Relaxed structures from a DFT study of the aqueous cleavage of the In-N bond of [In(OH)3-NH2]⁻ (a cluster model of InN in an alkali) by H3PO4; 3 further explicit waters

They can include metastable forms and fragments. Learned potentials proposed many of the starting structures.

An intermediate (14 H, 1 In, 1 N, 10 O and 1 P atoms, charge -1, singlet), relaxed in B3LYP-D4 in a continuum of water:
27
pbc="F F F"
O -0.346 -1.963 1.062
In 0.509 -0.158 0.381
O -1.527 0.562 -0.397
O 0.22 1.049 2.083
N 2.641 -0.721 1.005
O 1.382 1.406 -1.029
P 1.499 0.466 -2.252
O 0.826 0.941 -3.512
O 3.067 0.346 -2.653
O 1.019 -0.904 -1.72
O -2.898 -1.146 1.258
O -1.825 0.588 -3.093
O -2.178 0.751 3.168
H -0.185 -2.664 0.413
H -2.206 -0.01 0.041
H 0.335 1.981 1.848
H 3.29 0.062 0.885
H 2.684 -1.001 1.988
H 3.005 -1.501 0.452
H -1.681 0.523 -1.379
H -2.305 1.388 -3.358
H -2.779 -0.512 2.002
H -2.006 -1.59 1.204
H 3.626 0.053 -1.914
H -0.875 0.76 -3.336
H -2.039 0.412 4.064
H -1.254 0.878 2.787

An intermediate (14 H, 1 In, 1 N, 10 O and 1 P atoms, charge -1, singlet), relaxed in B3LYP-D4 in a continuum of water:
27
pbc="F F F"
O -0.264 -1.197 2.297
In 0.307 0.141 0.53
O -0.422 1.411 -3.307
O 3.557 1.047 -1.049
N 0.018 1.882 1.926
O -0.146 -1.412 -0.97
P -1.671 -1.034 -1.148
O -2.578 -2.196 -0.734
O -1.961 -0.577 -2.579
O -1.792 0.171 -0.129
O -2.147 -2.945 1.726
O 0.905 1.696 -1.015
O 2.341 -0.224 0.916
H 0.499 -1.698 2.629
H -0.992 2.176 -3.476
H 3.21 0.47 -0.302
H -0.558 1.631 2.734
H -0.439 2.668 1.457
H -1.049 0.657 -3.06
H 2.499 -1.175 1.01
H 0.913 2.225 2.288
H -2.951 -2.774 2.237
H -2.364 -2.672 0.774
H 0.419 1.605 -1.887
H 1.868 1.57 -1.208
H -0.984 -1.878 2.103
H 3.782 0.432 -1.764

The products' complex (14 H, 1 In, 1 N, 10 O and 1 P atoms, charge -1, singlet), relaxed in B3LYP-D4 in a continuum of water:
27
pbc="F F F"
O -0.699 0.895 -1.976
In 0.958 0.664 -0.369
O 0.036 2.132 0.851
O 2.583 0.167 1.189
N -2.572 1.385 0.779
O -2.287 -0.817 -0.883
P -1.289 -1.775 -0.163
O -1.984 -2.664 0.852
O -0.264 -0.826 0.601
O -0.472 -2.567 -1.209
O 1.223 -1.636 2.619
O 2.344 1.737 -1.506
O 1.654 -1.187 -1.547
H 0.562 -1.448 1.889
H 0.22 3.019 0.509
H 2.275 2.676 -1.279
H -3.2 2.099 0.398
H -2.896 1.126 1.715
H 0.835 -1.813 -1.497
H -0.398 0.609 -2.852
H -1.573 1.76 0.831
H 3.387 -0.182 0.774
H 2.248 -0.552 1.795
H 1.493 -2.558 2.489
H -1.407 0.219 -1.68
H 1.796 -0.994 -2.486
H -2.573 0.532 0.156

The reactants' complex (14 H, 1 In, 1 N, 10 O and 1 P atoms, charge -1, singlet), relaxed in B3LYP-D4 in a continuum of water:
27
pbc="F F F"
O -1.361 0.242 -2.001
In -0.258 0.503 -0.195
O -0.364 -1.75 0.149
O 1.677 0.503 -1.114
N -0.584 2.767 -0.295
O 4.309 -2.525 1.642
P 3.082 -1.821 1.141
O 3.52 -0.794 0.004
O 2.504 -0.926 2.33
O 1.969 -2.712 0.606
O -2.372 0.531 0.856
O -3.757 -0.425 -1.237
O 0.517 0.548 1.786
H -0.91 -0.4 -2.569
H -0.716 -2.204 -0.632
H -2.866 -0.197 -1.66
H 0.263 3.26 -0.589
H -0.863 3.158 0.609
H 0.563 -2.146 0.319
H 1.606 0.249 -2.046
H 0.76 1.451 2.037
H -3.036 0.164 0.211
H -2.388 -0.061 1.624
H 2.736 -0.28 -0.467
H -4.398 0.187 -1.628
H 1.687 -0.328 2.085
H -1.32 3.004 -0.966

A reactant or product on its own (5 H, 1 In, 7 O and 1 P atoms, charge -1, singlet), relaxed in B3LYP-D4 in a continuum of water:
14
pbc="F F F"
O -2.036 0.842 0.292
P -0.873 1.377 1.129
O -1.11 2.682 1.825
O -0.54 0.28 2.279
O 0.418 1.409 0.229
In 1.002 -0.366 -0.738
O -1.023 -0.519 -1.601
O 2.483 -0.427 -2.107
O 0.738 -1.662 0.842
H 1.587 -1.981 1.185
H -1.368 -1.426 -1.642
H -1.575 -0.012 -0.886
H 2.391 0.33 -2.708
H -0.095 -0.528 1.901
